Q: What does DFT-PBE give for V3Ga2 [P4/mbm, tetragonal]?
A: The magnetic moment is 0.0 Bohr magnetons per atom.

Q: What does r2SCAN+rVV10 give for Sn2VWO6 [P1]?
A: The bulk modulus is 43 GPa.

Task: estimate the r2SCAN+U result for Cs2MgVCl6 [P-3m1, trigonal].
Answer: magnetic moment 0.0 Bohr magnetons per atom

Q: What does PBE0 give for CaBeH4 [I41/a, tetragonal]?
A: The magnetic moment is 0.0 Bohr magnetons per atom.

Q: What does DFT-r2SCAN give for HfCuSn [P63mc, hexagonal]?
A: The rigidity modulus is 65.9 GPa and the E-modulus is 166 GPa.

Q: What does DFT-PBE give for Zr3Zn2 [P42/mnm]?
A: The bulk modulus is 99 GPa.

Task: estimate the DFT-r2SCAN result for HB3O5 [Pca21, orthorhombic].
Answer: cell volume per atom 7 A^3/atom

Q: What does DFT (LDA) give for Na2SO3 [P-3] (compare: mixture)?
A: The band gap calculated within the local density approximation is 4.82 eV.

Q: What does r2SCAN+rVV10 give for Mg(OH)2 [Cmc21, orthorhombic]?
A: The calculated ΔE (lowest direct gap − fundamental gap, free-standing 1L) is 0.00 eV, the IP of the freestanding monolayer is 5.49 eV, the ΔE_vac across an isolated layer is 0.00 eV, the calculated E_g(monolayer) − E_g(bulk) is -0.70 eV and the net magnetic moment per unit area of a freestanding monolayer is 0 μB per nm².

Task: estimate the DFT-r2SCAN result for TiNbHg8 [Pm-3m].
Answer: E_f 0.3 eV atom⁻¹

Q: What does DFT-r2SCAN give for BeZr2O2N2 [P21212, orthorhombic]?
A: The cell volume per atom is 12 A^3/atom.

Task: estimate the r2SCAN+U result for Ca2FeRhO6 [P21/c, monoclinic].
Answer: calculated density 4.94 g/cm^3, E_hull (compound itself excluded from the hull) 7 meV/atom and total DOS at the Fermi energy 0.26 per eV per atom

Task: estimate the DFT-PBEsol result for TlAgTe [F-43m].
Answer: calculated density 8.81 g/cm^3

Task: estimate the DFT-PBE result for Li2BeS2 [Pna21].
Answer: calculated minimum direct energy gap 4.07 eV

Q: What does DFT-r2SCAN give for V2ReOs2Al [P-3m1, trigonal]?
A: The rigidity modulus is 161 GPa and the E-modulus is 408 GPa.

Q: What does DFT-r2SCAN give for CaLu3Au4 [Im-3m, cubic]?
A: The calculated density is 12.88 g/cm^3, the E_hull (compound itself excluded from the hull) is 26 meV/atom, the E_coh is 4.48 eV atom⁻¹ and the total DOS at the Fermi energy is 0.52 per eV per atom.